First-principles data

compound, symmetry, functional, result
Rh2ZrIn, I4/mmm, r2SCAN meta-GGA, unscreened plasma energy of free electrons 4.52 eV; least unscreened plasma energy over polarisations 1.92 eV; lowest plasmon 13.51 eV; sunlight absorbed by an opaque piece 45 %; daylight through a 10 nm film 24 %; width of hyperbolic range 0.00 eV
BaAc2ZnO5, I4/mcm, r2SCAN meta-GGA, mean Bader basin volume (Ba) 24.1 Å³; mean Bader basin volume (Zn) 10.8 Å³; mean Bader basin volume (Ac) 20.3 Å³; mean Bader basin volume (O) 14.6 Å³
Bi5TiNbWO15, C2, r2SCAN meta-GGA, "electrons per atom (filled shells, Nb 4d) 2.5; band centre from the valence band top (filled shells, Nb 4d) -3.88 eV; electrons per atom (filled shells, W 5d) 3.1; band centre from the valence band top (filled shells, W 5d) -4.75 eV; electrons per atom (filled shells, O 2p) 4.9; band centre from the valence band top (filled shells, O 2p) -2.61 eV"
Mn6OF11, C2, r²SCAN+U, magnetisation 0.46 T